DFT results

When the reaction CN* → C* + N* on Si-terminated Mo5Si3(110) is calculated with harmonic transition-state theory on r2SCAN+rVV10//rev-vdW-DF2 (remark: the same calculation in rev-vdW-DF2 missed its lab check on barriers), the lg(k$_{fwd}$/s⁻¹) at 200 °C is -9.3, the lg(k$_{fwd}$/s⁻¹) at 300 °C is -5.5, the lg(k$_{fwd}$/s⁻¹) at 400 °C is -2.8 and the 300 °C reverse rate constant per site at unit coverages, log10(k/s⁻¹) is -4.8.